Relaxed structures from a DFT study of Ag on Ga's site in GaAl3P4 (P-43m)

They can include metastable forms and reference structures, such as a clean host or a free molecule. Learned potentials proposed many of the starting structures, and made any amorphous part.

A periodic cell (AgAl18Ga5P24), relaxed in DD-RSH-CAM:
48
Lattice="-5.4726 -5.4726 5.4726 -5.4726 5.4726 5.4726 -5.4726 0 -10.9453" pbc="T T T"
P -6.842 1.353 -6.854
Al -8.171 -2.72 -5.508
Ga -5.462 -0.006 -5.491
Al -8.174 2.736 -5.479
P -9.453 -4.049 -4.058
P -6.842 -1.357 -4.112
P -9.566 1.392 -4.114
Al -10.957 -2.755 -2.755
Al -13.626 0.008 -2.762
Al -2.775 -0.018 -2.756
Al -10.945 2.77 -2.769
Al -5.485 -2.738 -2.749
Al -8.217 0.007 -2.75
P -6.839 -4.095 -1.364
P -14.918 -1.386 -1.428
P -9.572 -1.384 -1.39
P -4.12 -1.385 -1.381
P -12.281 1.381 -1.389
P -6.851 1.373 -1.379
P -9.561 4.093 -1.385
Al -8.207 -2.73 -0.003
Ga -10.932 -0.003 -0.003
Ga -5.482 -0.002 -0.005
Al -8.208 2.733 -0.002
P -9.577 -4.095 1.357
P -12.293 -1.384 1.376
P -6.841 -1.383 1.383
P -1.497 -1.387 1.423
P -9.565 1.372 1.375
P -4.135 1.382 1.384
P -6.854 4.097 1.379
Al -5.459 -2.756 2.749
Al -10.931 -2.739 2.742
Al -8.197 0.008 2.743
Al -13.641 -0.02 2.751
Al -2.788 0.008 2.755
Al -5.471 2.773 2.763
P -6.963 -4.05 4.054
P -9.573 -1.357 4.104
P -4.118 -1.375 4.115
P -6.848 1.392 4.108
Al -8.246 -2.719 5.499
Ga -10.951 -0.005 5.482
Ga -5.471 0.013 5.469
Al -8.239 2.735 5.473
Ag -5.471 5.435 5.469
P -6.825 -1.374 6.822
P -9.573 1.354 6.849

A periodic cell (AgAl18Ga5P24, charge +1, net moment 1 μB), relaxed in DD-RSH-CAM with forces of up to 0.20 eV/Å left:
48
Lattice="-5.4726 -5.4726 5.4726 -5.4726 5.4726 5.4726 -5.4726 0 -10.9453" pbc="T T T"
Al -8.258 0.062 -8.158
P -9.587 -1.364 -6.827
P -6.823 1.384 -6.842
Al -8.181 -2.71 -5.499
Ga -10.942 0.027 -5.472
Ga -5.46 0.007 -5.473
Al -8.173 2.75 -5.461
Ag -10.953 5.371 -5.448
P -12.293 -1.358 -4.115
P -6.835 -1.36 -4.109
P -9.558 1.391 -4.116
P -9.5 -4.034 -4.04
Al -13.635 0.035 -2.771
Al -8.199 0.013 -2.752
Al -2.751 -0.026 -2.768
Al -10.955 -2.706 -2.727
Al -10.885 2.732 -2.714
P -14.942 -1.413 -1.466
P -6.834 -4.08 -1.375
P -9.552 -1.359 -1.381
P -4.112 -1.365 -1.389
P -12.297 1.378 -1.37
P -6.84 1.375 -1.379
P -9.556 4.114 -1.362
Al -8.202 -2.729 -0.003
Ga -10.913 0.004 0.008
Ga -5.475 0.005 -0.013
Al -8.195 2.737 -0.004
P -9.569 -4.084 1.367
P -12.292 -1.36 1.374
P -6.841 -1.365 1.369
P -9.552 1.38 1.373
P -4.11 1.38 1.364
P -6.836 4.111 1.358
P -1.527 -1.47 1.512
Al -10.933 -2.731 2.743
Al -5.444 -2.715 2.721
Al -8.195 0.008 2.74
Al -10.944 2.738 2.717
Al -5.481 2.751 2.715
Al -13.647 -0.017 2.752
P -6.916 -4.039 4.041
P -9.562 -1.361 4.1
P -6.829 1.39 4.092
Al -8.24 2.722 5.42
Al -8.22 -2.705 5.507
Ga -10.946 0.007 5.458
P -9.576 1.373 6.841

A periodic cell (AgAl18Ga5P24, charge +1, net moment 3 μB), relaxed in DD-RSH-CAM:
48
Lattice="-5.4726 -5.4726 5.4726 -5.4726 5.4726 5.4726 -5.4726 0 -10.9453" pbc="T T T"
Al -8.223 0.033 -8.19
P -9.57 -1.362 -6.844
P -6.829 1.375 -6.844
Ag -10.94 -5.465 -5.471
Al -8.175 -2.699 -5.498
Ga -10.937 0.015 -5.476
Ga -5.45 0.005 -5.473
Al -8.184 2.719 -5.439
P -12.306 -1.357 -4.103
P -6.826 -1.358 -4.099
P -9.561 1.367 -4.094
P -9.485 -4.01 -4.023
P -12.394 4.021 -4.02
Al -13.655 0.038 -2.757
Al -2.748 -0.015 -2.763
Al -10.961 -2.701 -2.715
Al -8.193 0.002 -2.737
Al -10.906 2.723 -2.719
P -6.832 -4.084 -1.374
P -14.961 -1.448 -1.449
P -9.554 -1.36 -1.367
P -4.096 -1.366 -1.38
P -12.308 1.377 -1.367
P -6.841 1.382 -1.377
P -9.561 4.105 -1.374
Al -8.198 -2.733 -0.004
Ga -10.932 0.003 0.009
Ga -5.475 0.005 -0.016
Al -8.201 2.74 -0.005
P -9.566 -4.082 1.366
P -12.304 -1.37 1.373
P -6.848 -1.358 1.365
P -9.56 1.381 1.367
P -4.097 1.376 1.366
P -6.84 4.106 1.363
Al -10.938 -2.735 2.738
Al -5.445 -2.701 2.712
Al -8.21 0.003 2.732
Al -10.934 2.739 2.726
Al -5.505 2.722 2.717
Al -13.651 -0.016 2.754
P -6.92 -4.008 4.019
P -9.575 -1.363 4.093
P -6.847 1.367 4.095
Al -8.221 2.723 5.44
Al -8.227 -2.699 5.496
Ga -10.945 0.004 5.467
P -9.575 1.378 6.844
